a-InGaZnO4 obtained at a quenching rate of 270 K ps⁻¹, O atom (bonded to 1 Ga and 2 Zn; 3.65 Å from the defect) at interstitial H (charge +1; as a hydroxyl; nearest metals Zn at 2.3 Å, In at 2.5 Å, Zn at 2.8 Å, In at 2.9 Å and Zn at 3.1 Å) by HSE06 on r²SCAN geometries (remark: such values missed their lab check; a learned potential made the glass) -> ¹⁷O NMR quadrupolar coupling parameter C_Q 5.05 MHz